formula	case	method	remark	net Ru growth per cycle at 400 °C [atoms/nm²]
thermal ALD of ruthenium films on Ru(0001) from RuH2(PF3)4, with CH3OH as the second reactant	doses: 10 Pa for 2 s then 100 Pa for 10 s, with 5 s purges	a mean-field microkinetic model on r2SCAN+rVV10//rev-vdW-DF2 (worse than guessing on published processes)	this model missed its lab check; no growth of Ru, with solid C favoured; that may be false, as this functional puts deposition too far uphill; the precursor alone deposits more if its residues can form a compound; a gap in growth may be false, as a full layer can jam in the model	0.00